DFT results

interstitial C atom in the vicinity of the a-SiO2/a-InGaZnO4 interface (on the amorphous InGaZnO4 side of interface 2 at 1.4 Å, 1 Ga + 2 O neighbours in the +2 state and 2 O + 1 Zn in the 0 state) was studied in TASK (remark: one site in one model; includes a wider rearrangement of the stack; the defect moves or rebonds away from this site; not converged with the cell's size; the same calculation in HSE06 missed its lab check), where its defect level (+2/0) above E_V of a-InGaZnO4 equals 1.41 eV. defect complex of an oxygen vacancy and an added nitrogen atom near the a-Al2O3/a-InGaZnO4 heterointerface (5.1 Å from interface 2 on the amorphous Al2O3 side) was studied in HSE06 (remark: one site in one model; the defect moves or rebonds away from this site; a nearby site is lower; a lower state of another sort isn't counted; includes a wider rearrangement of the stack; an unsure charge correction; this method missed its lab check), where its defect level (+5/+4) above E_V of a-InGaZnO4 equals 1.36 eV and its defect level (+4/0) above E_V of a-InGaZnO4 equals 2.31 eV.